Relaxed structures from a DFT study of the aqueous equilibrium [TeO(OH)2(H2O)2] + C6H8O7 ⇌ [Te(C6H6O7)(OH)2(H2O)] + 2 H2O; ligand, in any protonation state: citrate

They can include metastable forms and fragments. Learned potentials proposed many of the starting structures.

A dissolved species (6 C, 8 H, 9 O and 1 Te atoms, singlet), relaxed in B3LYP-D4 in a continuum of water:
24
pbc="F F F"
Te -0.376 -1.862 1.769
O 0.554 -0.437 0.771
C -0.18 0.373 -0.139
C 0.666 0.522 -1.407
C 0.933 -0.768 -2.141
O 0.408 -1.845 -1.907
O 1.814 -0.605 -3.125
C -0.398 1.757 0.494
C -1.094 1.728 1.834
O -1.343 2.909 2.397
O -1.429 0.715 2.428
C -1.556 -0.265 -0.484
O -1.87 -1.303 0.212
O -2.266 0.242 -1.349
H 1.632 0.984 -1.15
H 0.17 1.208 -2.111
H -0.97 2.407 -0.186
H 0.582 2.242 0.642
O 0.169 -3.274 0.525
O 1.321 -2.046 2.806
H 1.949 -1.452 -3.593
H -1.049 3.655 1.844
H 0.212 -2.887 -0.381
H 2.121 -1.998 2.252

A dissolved species (6 C, 10 H, 10 O and 1 Te atoms, singlet), relaxed in B3LYP-D4 in a continuum of water:
27
pbc="F F F"
Te 1.218 -1.346 -0.449
O 0.518 0.366 0.351
C -0.87 0.678 0.231
C -1.61 0.299 1.524
C -1.556 -1.158 1.894
O -0.889 -2.006 1.321
O -2.318 -1.442 2.944
C -1.009 2.205 0.043
C -0.23 2.826 -1.099
O 1.041 2.454 -1.229
O -0.698 3.669 -1.844
C -1.489 -0.07 -0.987
O -0.718 -0.929 -1.558
O -2.644 0.177 -1.332
H -1.171 0.866 2.361
H -2.665 0.603 1.461
H -0.643 2.688 0.964
H -2.067 2.463 -0.075
O 2.861 -3.28 -1.364
O 2.008 -0.491 -2.033
O 2.884 -0.894 0.54
H 3.032 -3.915 -0.649
H -2.239 -2.39 3.168
H 1.304 -0.257 -2.665
H 2.992 0.068 0.652
H 1.23 1.709 -0.608
H 3.73 -2.894 -1.56

A dissolved species (6 C, 10 H, 10 O and 1 Te atoms, singlet), relaxed in B3LYP-D4 in a continuum of water:
27
pbc="F F F"
Te 1.178 -1.405 -0.452
O 0.476 0.303 0.361
C -0.904 0.625 0.209
C -1.683 0.223 1.472
C -1.62 -1.239 1.829
O -0.985 -2.077 1.209
O -2.306 -1.622 2.902
C -1.034 2.156 0.051
C -0.225 2.802 -1.055
O 1.045 2.423 -1.168
O -0.669 3.673 -1.782
C -1.486 -0.092 -1.046
O -0.689 -0.921 -1.624
O -2.635 0.153 -1.412
H -1.289 0.792 2.33
H -2.742 0.508 1.368
H -0.692 2.618 0.992
H -2.089 2.42 -0.088
O 2.946 -3.307 -1.139
O 1.96 -0.51 -2.021
O 2.785 -1.01 0.671
H 3.811 -2.913 -1.338
H -2.783 -0.884 3.323
H 2.931 -0.58 -1.98
H 2.814 -0.072 0.932
H 1.214 1.658 -0.567
H 2.668 -3.719 -1.974

A dissolved species with 12 outer waters (6 C, 32 H, 21 O and 1 Te atoms, singlet), relaxed in B3LYP-D4 in a continuum of water:
60
pbc="F F F"
Te 0.495 -0.666 1.708
O 1.016 0.268 0.012
C 0.062 0.993 -0.739
C 0.518 0.949 -2.212
C 0.71 -0.462 -2.708
O -0.234 -1.219 -2.916
O 1.966 -0.811 -2.893
C 0.028 2.484 -0.314
C -0.493 2.742 1.083
O -1.403 3.68 1.24
O -0.082 2.123 2.061
C -1.348 0.374 -0.539
O -1.462 -0.44 0.43
O -2.292 0.724 -1.274
H 1.457 1.509 -2.295
H -0.243 1.434 -2.838
H -0.542 3.054 -1.053
H 1.068 2.847 -0.335
O 0.5 -2.488 1.051
O 2.461 -0.798 1.987
H 2.05 -1.764 -3.266
H -1.749 4.127 0.38
H -0.022 -2.666 0.207
H 2.901 -1.116 1.156
O 3.392 -1.833 -0.396
H 3.018 -1.291 -1.116
H 4.345 -1.863 -0.573
O -4.431 -0.993 -1.088
H -3.691 -0.341 -1.163
H -4.902 -0.938 -1.933
O 2.244 -3.23 -3.759
H 3.13 -3.385 -4.124
H 2.223 -3.717 -2.891
O 0.53 -2.029 4.002
H 0.848 -1.32 4.622
H 1.253 -2.675 3.964
O -0.663 -3.31 -1.147
H -1.639 -3.397 -0.99
H -0.565 -2.631 -1.845
O -2.421 4.844 -0.799
H -1.868 5.571 -1.125
H -2.5 4.208 -1.561
O -2.639 2.987 -2.757
H -2.431 2.151 -2.272
H -1.933 3.076 -3.414
O 2.061 -4.233 -1.258
H 1.105 -4.073 -1.128
H 2.502 -3.466 -0.834
O 1.329 0.088 5.504
H 1.739 -0.11 6.36
H 2.048 0.497 4.959
O -3.32 -3.459 -0.627
H -3.799 -4.1 -1.174
H -3.742 -2.584 -0.823
O 3.201 1.127 3.78
H 3.06 0.455 3.07
H 4.116 0.999 4.074
O -2.243 4.518 3.856
H -2.755 5.329 3.716
H -1.965 4.247 2.959

A dissolved species with 12 outer waters (6 C, 34 H, 22 O and 1 Te atoms, singlet), relaxed in B3LYP-D4 in a continuum of water:
63
pbc="F F F"
Te 0.787 -0.304 -0.275
O 0.074 1.395 0.534
C -1.285 1.762 0.35
C -2.053 1.507 1.656
C -2.088 0.047 2.029
O -1.471 -0.805 1.388
O -2.824 -0.239 3.073
C -1.329 3.269 0.001
C -0.589 3.568 -1.288
O 0.667 3.949 -1.233
O -1.138 3.438 -2.381
C -1.921 0.941 -0.808
O -1.137 0.186 -1.468
O -3.14 1.045 -1.03
H -1.566 2.061 2.474
H -3.085 1.879 1.589
H -0.894 3.826 0.842
H -2.374 3.577 -0.128
O 2.039 -2.336 -1.36
O 1.741 0.639 -1.686
O 2.337 -0.07 0.938
H 1.8 -3.023 -0.688
H -2.834 -1.244 3.264
H 1.172 0.955 -2.454
H 2.912 0.726 0.78
H 1.105 3.86 -0.316
H 3.019 -2.251 -1.315
O 4.49 0.649 -1.854
H 4.721 -0.271 -1.591
H 3.509 0.626 -1.918
O 1.244 -4.082 0.612
H 1.783 -3.856 1.386
H 0.312 -3.89 0.884
O 4.784 -1.989 -1.009
H 5.422 -2.662 -1.289
H 4.692 -2.082 -0.027
O 4.108 1.968 0.469
H 4.401 1.555 -0.388
H 4.874 1.939 1.062
O -1.374 -3.511 1.327
H -1.94 -3.672 0.531
H -1.334 -2.529 1.372
O -5.043 2.818 -0.057
H -5.779 2.245 0.204
H -4.34 2.197 -0.355
O 0.433 1.579 -3.797
H -0.119 2.317 -3.458
H 1.084 2 -4.38
O 4.041 -2.089 1.597
H 3.388 -1.365 1.43
H 4.629 -1.748 2.287
O 1.838 3.449 1.029
H 2.717 3.071 0.801
H 1.274 2.651 1.129
O -2.874 -2.799 3.576
H -3.781 -3.143 3.585
H -2.431 -3.241 2.813
O -2.906 -3.743 -0.946
H -3.383 -2.901 -1.15
H -3.601 -4.417 -0.897
O -4.299 -1.43 -1.551
H -4.583 -1.458 -2.477
H -3.881 -0.545 -1.441
